Calculated properties

| Crystal | Case | Functional | Remark | Segregation energy relative to the most stable site in bulk Rh (negative = favourable) [eV] |
|---|---|---|---|---|
| titanium diffusion along the (001) Σ5 twist boundary in fcc Rh | - | r2SCAN | this method missed its lab check; may depend on the cell's width | -0.16 |
| Ti diffusion along the coincidence interface of Rh(111) with Ti-terminated TiN(111) | 16:13 heterointerface supercell, azimuthal angle 13.9°, misfit strain of -0.4% and -0.4% accommodated in TiN | r2SCAN | this method missed its lab check; an idealized interface; metastable, as the host can rebuild around the defect | 0.18 |
| O diffusion along the coincidence interface of Rh(111) with β-Si3N4(0001) | 25:3 heterointerface supercell, azimuthal angle 30°, misfit strain of 2% and 2% accommodated in Si3N4 | r2SCAN | this method missed its lab check; an idealized interface; metastable, as the host can rebuild around the defect | -2.76 |
| F diffusion along the coincidence interface of Rh(111) with Si-terminated 3C-SiC(111) | matched at 4:3 surface cells, rotated by 30°, SiC strained by 0.7% and 0.7% | RPBE | the same calculation in r2SCAN missed its lab check; an idealized interface | -2.18 |